{"formula": "4H-SiC", "sg": "P63mc", "case": "B on Si's site next to S on C's site, 4H polytype, charge 0, spin 1/2, on the hexagonal site of C and the hexagonal site of Si, about Cs symmetry, nucleus: S with 1 B at 2.09 Å and 3 Si at 2.18 to 2.23 Å, part of the defect, 2.23 Å from the atom with the most spin", "xc": "r2SCAN on HSE06 geometries", "remark": "the cell is far too small for this state; sensitive to the k-mesh", "quadrupole coupling eQVzz/h of ³³S [MHz]": 2.87, "net spin on the atom (in its Voronoi cell) [electrons]": 0.023}
{"formula": "monoclinic HfO2", "sg": "P21/c, monoclinic", "case": "sulfur-aluminum pair (S_O–Al_Hf), charge 0, spin 1/2, on the O site with 3 Hf at a mean 2.08 Å, about C1 symmetry, nucleus: S with 1 Al at 2.25 Å, 1 O at 2.28 Å and 3 Hf at 2.56 to 3.02 Å, part of the defect and with the most spin", "xc": "DD-PBE0 on HSE06 geometries", "remark": "this charge is never the stable one", "quadrupole coupling eQVzz/h of ³³S [MHz]": -31.4, "net spin on the atom (in its Voronoi cell) [electrons]": 0.475}